First-principles data

AlNi (Pm$\bar{3}$m), stretched along [111] with all other stress components relaxed to a constant 4 GPa hydrostatic pressure, stress and strain in excess of their hydrostatic values / r²SCAN (remark: past the first instability in r2SCAN) / distance between the Ni-Al neighbours that the load stretches most (at 15% tensile strain): 2.829 Å / distance between the Ni-Al neighbours that the load stretches most (at 17.5% tensile strain): 2.890 Å / distance between the Ni-Al neighbours that the load stretches most (at 20% tensile strain): 2.952 Å / distance between the Ni-Al neighbours that the load stretches most (at 22.5% tensile strain): 3.013 Å / distance between the Ni-Al neighbours that the load stretches most (at 25% tensile strain): 3.075 Å / distance between the Ni-Al neighbours that the load stretches most (at 27.5% tensile strain): 3.136 Å